monoclinic magnesium vanadium oxide (MgV$_2$O$_6$) [C2/m], substitutional Nb on the vanadium site, 1 out of 12; DFT-PBEsol (remark: doubtful: a label or description may not fit the structure that was computed); theoretical maximum gap around the Fermi energy: 2.559 eV; theoretical E$_{gap}$ (HOMO-LUMO): 2.559 eV
monoclinic ordered In$_{0.5}$Al$_{0.5}$Se(001) [C2/c], 12.3 Å thick layer; DFT (r2SCAN); IP: 5.12 eV
monoclinic La-Au compound LaAu$_6$(001) [C2/c], 8.9 Å thick layer; DFT (r2SCAN); mean nearest-neighbour (NN) spacing: 2.797 angstrom; separation of the film's two opposite outermost atomic planes: 7.218 angstrom; minimum atomic pair distance r$_{min}$: 2.668 angstrom
orthorhombic scandium tantalum oxide (ScTaO$_4$) [Pnc2]; DFT (r2SCAN); average volume per atom: 11.7 Å³/atom
monoclinic VPt$_4$S$_3$Se$_7$ [Cm]; r²SCAN+D3(BJ); lattice parameter a: 21.73 angstrom; unit cell dimension b: 3.639 angstrom; cell length c: 8.176 angstrom; D$_{calc}$: 8.174 g/cm^3; mean nearest-neighbour (NN) spacing: 2.454 angstrom; conventional unit cell angle β: 111.5 deg
Sn [Pa-3]; DFT (LDA); density of states within about 0.2 eV of the Fermi energy: 0.438 states/eV per atom
hexagonal Mg-La-Cu compound MgLaCu [P$\bar{6}$2m], neutral Cu vacancy (9-fold site), 27-atom supercell; N12; density of states within about 0.4 eV of the Fermi energy: 1.023 states/eV per atom
cubic Li-Sc-Au-Al compound LiScAuAl(110) [F$\bar{4}$3m], 6.8 Å thick layer; WC; workfunction: 3.13 eV
YLuSc2In2O [Cmcm]; DFT (r2SCAN); D$_{calc}$: 6.449 g/cm^3; mean nearest-neighbour (NN) spacing: 2.566 angstrom; lattice parameter a: 6.241 angstrom; unit cell dimension b: 15.85 angstrom; cell length c: 6.242 angstrom; ⟨d$_{NN}$⟩ for Y: 2.655 angstrom
orthorhombic ordered CdS$_{0.5}$Te$_{0.5}$ [Pmn2$_1$], neutral Cd vacancy (next to 3 S and 1 Te), 32-atom supercell, elemental reference states; DFT-PBEsol; defect formation enthalpy ΔH$_f$: 2.96 eV
NiAuSn6 [R-3]; DFT (r2SCAN); density of states within about 0.2 eV of the Fermi energy: 0.387 states/eV per atom
monoclinic ordered Hg$_{0.4}$Zn$_{0.6}$Se$_{0.1}$S$_{0.1}$Te$_{0.8}$ [Cm]; DFT-PBEsol; heat of formation: -0.30 eV/atom
Y2TaNb3Ge4 [C222]; SOGGA; density of states within about 0.4 eV of the Fermi energy: 0.341 states/eV per atom
Zn2NBr [Pna21], (100) surface, 6.2 Å film; hybrid DFT (HSE06); CBM depth below vacuum: 3.00 eV
Sr3RhN3 [P63/m], (0001) surface, 5.3 Å film; hybrid DFT (HSE06); IP: 2.73 eV
tetragonal magnesium sulfide (MgS) [P4$_2$/mnm], (101) face, 10.5 Å thick layer; LDA (VWN); theoretical minimum vertical band gap: 2.947 eV
GaAl3N2P2 [P3m1], Zn substituting for Ga, 1 in 4; DFT-PBEsol; theoretical E$_{gap}$ (HOMO-LUMO): 0.000 eV
rhombohedral lanthanum palladium boride (La$_2$Pd$_6$B) [R$\bar{3}$m], substitutional C on the B site, 1 out of 4; DFT-PBEsol; density of states within about 0.4 eV of the Fermi energy: 0.338 states/eV per atom
rhombohedral ordered Hg$_{0.25}$Zn$_{0.75}$Se$_{0.25}$Te$_{0.75}$ [R3m]; PET-OMat-S (machine-learned potential); elastic tensor component C$_{44}$: 16.26 GPa; Poisson's ratio ν$_H$ in the Hill approximation: 0.307
CrMo2CN2 [P-6m2], (11-20) surface, 4.2 Å film; hybrid DFT (HSE06); workfunction: 4.18 eV
monoclinic Bi$_3$SbSTe$_5$ [Cm], neutral Te vacancy (site 5 of 5), 30-atom supercell, elemental reference states; HSE06+D3(BJ) (remark: doubtful: it includes the strain energy of another functional's geometry); defect formation enthalpy ΔH$_f$: 2.39 eV
T′-La2CuO4 [I4/mmm], Rh substituting for Cu, 1 in 5; DFT (r2SCAN) (remark: doubtful: the run may have ended in a false, metastable or unconverged electronic or spin state); density of states within about 0.4 eV of the Fermi energy: 0.192 states/eV per atom; near-E$_F$ spin polarization: -48.85 %; total magnetic moment per cell: 2.604 μB; largest on-site spin moment: 0.940 μB
monoclinic ordered GaP$_{0.25}$As$_{0.25}$Sb$_{0.5}$ [Cm], substitutional Te on the P site (site 1 of 2), 1 out of 4; hybrid DFT (HSE06); theoretical maximum gap around the Fermi energy: 0.765 eV; theoretical E$_{gap}$ (HOMO-LUMO): 0.000 eV
tetragonal Mn-Rh-Cu compound Mn$_2$Rh$_9$Cu [P4/mmm], neutral Rh vacancy (site 3 of 4), 48-atom supercell; r²SCAN+rVV10 (remark: doubtful); total magnetic moment per cell: 26.38 μB
La6GeP2Te3 [P-1], neutral Te vacancy (site 1 of 2), 36-atom cell, from the pure elements; PET-MAD-S 1.6 (machine-learned potential); defect formation enthalpy ΔH$_f$: 4.42 eV
orthorhombic Fe-Co compound Fe$_3$Co [Cmmm], neutral Co vacancy, 32-atom cell, Co-rich growth conditions; MACE-MPA-0 (machine-learned potential); defect formation enthalpy ΔH$_f$: 2.11 eV
orthorhombic palladium fluoride (PdF$_4$) [Cmce], ultrathin sheet, layer count 1; PET-MAD-S 1.6 (machine-learned potential) (remark: doubtful: it includes the strain energy of another functional's geometry); heat of formation: -1.27 eV/atom
Cu3Ti-type Cu$_3$Sn(001), 14.3 Å thick layer; DFT (r2SCAN); density of states within about 0.2 eV of the Fermi energy: 0.346 states/eV per atom
hexagonal ordered Ba$_{0.5}$Sr$_{0.5}$Pt$_4$B [P6/mmm], neutral interstitial Ba, 36-atom supercell, elemental reference states; AM05 (remark: doubtful: it includes the strain energy of another functional's geometry); defect formation enthalpy ΔH$_f$: 3.32 eV
tetragonal Zr-Ti-Co-Pd compound ZrTiCoPd [P4mm]; EAM (force field) (remark: doubtful: it relaxed to a cell whose proportions differ from the given one's by over 8%); average volume per atom: 16.7 Å³/atom
tetragonal lanthanum gold gallium silicide (LaAu$_2$GaSi) [P4/nmm], (100) face, 4.3 Å thick layer; r²SCAN+D3(BJ); workfunction: 4.08 eV
tetragonal ordered Ta$_{0.1}$Nb$_{0.9}$(101) [P4/mmm], 12.8 Å thick layer; AM05 (remark: doubtful: it includes the strain energy of another functional's geometry); surface formation energy: 2.74 J/m2